First-principles data

Within r²SCAN, Os on Mg's site in MgO (Fm-3m) (charge 0) (remark: such values missed their lab check, which had only other elements; the frozen core may make Mg's shifts 10 to 20% too large) is found to have an initial-state Mg 2p core-level shift (CLS) in binding energy vs. pristine bulk, mean over 9 atoms 3.0 Å from the defect centre of 0.06 eV.